DFT results

According to HSE06, substitutional Si on the Ge site in monoclinic GeLa3Se2 (C2/m, monoclinic) (substituted fraction x = 1/5) has a DOS within ~0.4 eV of EF of 0.287 states/eV per atom. At the r2SCAN+rVV10 level, tetragonal Au2InZr2 (P4_2/mnm, tetragonal) shows a DOS within ~0.4 eV of EF of 0.552 states/eV per atom. At the r2SCAN level, a neutral Ru vacancy (next to 6 Ru and 8 Ta) in tetragonal Ru3Ta2 (I4/mmm, tetragonal) (periodic cell with 25 atoms) shows a DOS within ~0.4 eV of EF of 0.572 states/eV per atom. At the LDA level, a neutral Ge vacancy (site 1 of 2) in orthorhombic Ge2La5Te (Fmmm, orthorhombic) (periodic cell with 32 atoms) shows a DOS within ~0.4 eV of EF of 1.167 states/eV per atom. At the r2SCAN+rVV10 level, orthorhombic Nb2O8TiV (Imm2, orthorhombic) shows a DOS within ~0.4 eV of EF of 0.335 states/eV per atom, a spin polarization near the Fermi level of 69.73 % and a largest atomic spin magnetic moment of 1.863 μB. At the HSEsol level, Ca on a lattice site in α-Sn (substituted fraction x = 1/32) shows a DOS within ~0.4 eV of EF of 0.214 states/eV per atom. According to MVS, a neutral Cu vacancy (site 2 of 3) in monoclinic Cu3Zr (C2/m, monoclinic) (periodic cell with 36 atoms) has a DOS within ~0.4 eV of EF of 0.840 states/eV per atom. At the HSE06 level, a neutral La self-interstitial in tetragonal AuLa2Rh2 (P4/mbm, tetragonal) (periodic cell with 30 atoms) shows a DOS within ~0.4 eV of EF of 0.484 states/eV per atom. According to LDA, tetragonal Al2Fe2Ir2MnTi (P-4m2, tetragonal) has a DOS within ~0.4 eV of EF of 0.526 states/eV per atom, a spin polarization near the Fermi level of 69.61 % and a largest atomic spin magnetic moment of 2.607 μB. According to HSE06, orthorhombic Fe3Ga12Ni (Amm2, orthorhombic) has a DOS within ~0.4 eV of EF of 0.124 states/eV per atom, a spin polarization near the Fermi level of 44.32 % and a largest atomic spin magnetic moment of 1.306 μB. At the r2SCAN level, a neutral He interstitial in YPdAs (P4/nmm) (24-atom cell) shows a DOS within ~0.4 eV of EF of 0.103 states/eV per atom. At the r2SCAN level, tetragonal Ag2CuSe4Sn (I-42m, tetragonal) shows a DOS within ~0.4 eV of EF of 0.500 states/eV per atom. According to r2SCAN, monoclinic B6MnV (Cm, monoclinic) has a DOS within ~0.4 eV of EF of 0.241 states/eV per atom, a spin polarization near the Fermi level of 24.51 %, a G_VRH of 211.0 GPa, a Young's modulus E in the Hill approximation of 496.3 GPa, a largest atomic spin magnetic moment of 1.464 μB and a formation energy referenced to the C2/m phases of VB3 and MnB3 of 18.42 meV/atom. According to r2SCAN, Ge substituting for Al in AlSi2O6 (C222) (1 in 4) has a DOS within ~0.4 eV of EF of 0.553 states/eV per atom. According to r2SCAN, tetragonal Ba3Bi2Ni2O12Sr (P-4m2, tetragonal) has a DOS within ~0.4 eV of EF of 0.175 states/eV per atom and a formation energy referenced to the Fm-3m phases of Ba2NiBiO6 and Sr2NiBiO6 of 1.496 meV/atom. At the r2SCAN level, a neutral Se interstitial in Y8BiTe4Se3 (R-3m) (32-atom cell) shows a DOS within ~0.4 eV of EF of 0.408 states/eV per atom.